According to r2SCAN meta-GGA, orthorhombic CW2 has a r²SCAN adhesion energy per unit area on nickel (001) of 3.71 J m⁻², a specific interfacial energy in contact with nickel (001) using the r2SCAN functional of 1.67 J m⁻² and a r2SCAN wetting ratio with Ni(001) of 0.72.